Compound  System  Method  Remark  log10(k_forward [s⁻¹]), ZPE included, at 125 °C  log10(k_forward [s⁻¹]), ZPE included, at 400 °C  Zero-point-corrected log10 of the reverse reaction rate in s⁻¹ at 125 °C  Zero-point-corrected log10 of the reverse reaction rate in s⁻¹ at 400 °C
a Si dangling bond (backed by two O and one Si) near the interface of SiO2 on Si0.75Ge0.25(110) strained to Si  1.4 Å into the amorphous SiO2 from interface 1, total charge 0, reaction: Si-H + H′2 → Si-H′ + HH′  r2SCAN + transition-state theory with a kT/h prefactor  one path at one site in one model; the same calculation in HSE06 missed its lab check  -10.9  -0.9  -17.2  -4.7